* rhombohedral LaAlO₃, interstitial hydrogen atom (Hᵢ), charge state +1, C1 symmetry: DFT (r2SCAN) bond length H-O (at the defect) 0.981 Å, distance H···O (to the nearest acceptor that the defect's H faces) 1.721 Å, net spin moment 0 μB
* low quartz (SiO₂), hydrogen–oxygen complex (Hᵢ–Oᵢ), charge state -1, C1 symmetry: HSE06 at r²SCAN's lattice bond length H-O (at the defect) 0.954 Å, distance H···O (to the nearest acceptor that the defect's H faces) 2.124 Å, bond length O-Si (the shortest at the defect) 1.578 Å
* monoclinic Ga₂O₃, magnesium–hydrogen complex (Mg_{Ga}–Hᵢ), net charge 0, gallium site of coordination number 6, defect symmetry C1: DFT (r2SCAN) bond length H-O (at the defect) 0.979 Å, distance H···O (to the nearest acceptor that the defect's H faces) 1.91 Å, net spin moment 0 μB
* bixbyite In₂O₃, vacancy–hydrogen complex (V_{In}–Hᵢ), charge state -2, C1 symmetry: DFT (r2SCAN) bond length H-O (at the defect) 0.989 Å, distance H···O (to the nearest acceptor that the defect's H faces) 1.927 Å, net spin moment 0 μB
* HfSiO4 (I41/amd), Y on Hf's site next to interstitial H, charge 0, C1 symmetry: HSE06 at r²SCAN's lattice bond length H-O (at the defect) 0.987 Å, distance H···O (to the nearest acceptor that the defect's H faces) 1.915 Å
* m-ZrO₂, scandium–hydrogen complex (Sc_{Zr}–Hᵢ), charge state 0, C1 symmetry: DFT (r2SCAN) bond length H-O (at the defect) 0.982 Å, distance H···O (to the nearest acceptor that the defect's H faces) 1.84 Å, net spin moment 0 μB
* ordered Hf₀.₅Zr₀.₅O₂ (Pc), interstitial hydrogen atom (Hᵢ), orthorhombic (polar), alternately stacked (001) planes of Hf and Zr, defect charge +1, C1 point symmetry: HSE06 at r²SCAN's lattice bond length H-O (at the defect) 0.970 Å, distance H···O (to the nearest acceptor that the defect's H faces) 1.992 Å
* baddeleyite-type HfO₂, sulfur–hydrogen complex (S_{O}–Hᵢ), net charge +1, oxygen site of coordination number 3, defect symmetry C1: RPBE at r²SCAN's lattice bond length H-O (at the defect) 0.979 Å, distance H···O (to the nearest acceptor that the defect's H faces) 1.91 Å